DFT results

[HSE12s] tetragonal Hf₂Ge in I4/mcm: cell volume per atom = 19.4 Å3/atom
[r²SCAN] Mg2Cd3SeS4 in Cm: cell volume per atom = 24.9 Å3/atom
[AM05] cubic Y₃InN in Pm3̄m: cell volume per atom = 21.8 Å3/atom
[WC] tetragonal Ga₂Al₃N₅ in I4/mmm: cell volume per atom = 8.9 Å3/atom